DFT results

AlCoRuW in #47 by HSEsol => calculated E$_{g}$ 0.00 eV
GaLi$_{2}$Se$_{4}$Tl in #121, sheared by +3% between the [001] and [110] axes by HSE06 hybrid DFT => calculated E$_{g}$ 1.57 eV
FeGa in #123, at the lattice parameters of PtFe by DFT-LDA => calculated E$_{g}$ 0.00 eV
BiO$_{4}$Sb in #65 by HSE12s => calculated E$_{g}$ 2.09 eV
In4Bi in P-3m1 by WC => calculated E$_{g}$ 0.00 eV
C$_{2}$Cr$_{3}$Ga in #194, uniaxially strained by -0.5% along [11$\bar{2}$0] by HSEsol => calculated E$_{g}$ 0.00 eV
Au$_{2}$GeO$_{3}$ in #11 by HSE06+D3(BJ) => calculated E$_{g}$ 0.00 eV
AgTi in #227 by r2SCAN meta-GGA => calculated E$_{g}$ 0.00 eV